Calculated properties

orthorhombic ordered Si0.25Sn0.25Ge0.5O2 in Imm2, #44 / r²SCAN / lowest Γ-point phonon frequency excluding acoustic modes (imaginary reported as negative) 137.7 cm⁻¹ / mean phonon thermal conductivity κph at a temperature of 300 K 19.26 W/(m·K) / mean κ_lat of the monoisotopic crystal at room temperature 19.91 W/(m·K)
orthorhombic Ba2 Ga1 Ni3 in Pmm2, #25 / HSE06 / lowest Γ-point phonon frequency excluding acoustic modes (imaginary reported as negative) 62.55 cm⁻¹